First-principles data

When a surface Ru atom (bonded to 2 H and 9 Ru; 1.2 Å below the adsorbate-free surface's top heavy atom) beside the adsorbed product of the step H2 → H* + H* (H2 dissociates at a bond to H) on Ru(0001) surface with a 1/4 ML p(2×2) oxygen adlayer in hcp hollow sites (0.99 nm⁻² coverage) is calculated with RPBE ΔSCF on r2SCAN+rVV10 geometries (remark: the product may have lower forms), the Fermi-referenced Ru 3d5/2 XPS binding energy calibrated to a single measured peak is 279.58 eV and the ruthenium 3d5/2 core-electron binding energy shift (ΔCEBE) from the same level in the substrate is -0.42 eV.